Computed values

α-cristobalite SiO2(101) slab with single (Q3) silanols at a coverage of 4.9 nm⁻², C atom (in C3H9O3Si; bonded to 3 H and Si; one of 2 alike) of the adsorbed product of the step O-SiMe3* + O3 → O-SiMe2(OOOMe)* (earlier: SiMe3(NMe2) binds at O-H and loses NMe2 as HNMe2), coverage 0.61 per nm²
functional: HSE06 ΔSCF on r²SCAN+rVV10 geometries
remark: its lab check passed, but had no case like this; the product may have lower forms
core-level C 1s binding energy (from the vacuum level of the adsorbate-free surface, calibrated to one measured line): 289.90 eV